Computed values

- Sc₃WO₆ (R32): r2SCAN+U magnetic moment 0.00 μB per atom
- Ti₃CrCo₄Si₄ (Pm): DFT-r2SCAN formation energy from the elements -0.66 eV per atom